Calculated properties

At the DD-PBE0 on HSE06 geometries level, a N(O)-Ca(Hf) pair in m-HfO₂ (charge 0, spin 1/2, on the O site with 3 Hf at a mean 2.08 Å, about C1 symmetry, nucleus: O with 1 N at 1.37 Å, 2 Hf at 2.15 to 2.16 Å and 1 Ca at 2.37 Å, 1.37 Å from the atom with the most spin) shows a ¹⁷O hyperfine coupling (Axx + Ayy + Azz)/3 of -16.8 MHz, an axial component of the ¹⁷O hyperfine tensor, (A∥ − A_iso)/2 of -32.0 MHz, a ¹⁷O nuclear quadrupole coupling e²Qq/h of -9.97 MHz and a Voronoi spin population of the atom of 0.179 electrons.